{"formula": "Au₄AgSc₅", "sg": "#123", "xc": "r2SCAN", "Bader partial charge averaged over Sc sites [e]": 1.64, "Bader partial charge averaged over Ag sites [e]": -1.42, "Bader partial charge averaged over Au sites [e]": -1.69}